DFT results

Au2Lu (P6/mmm), uniaxial strain ∥ [0001]: +3.6%, transverse dimensions constant by WC -> density of states within about 0.2 eV of the Fermi level 0.594 states/eV per atom, mean Fermi velocity 6.035 10⁵ m/s, uniaxial stress, positive in tension 4.098 GPa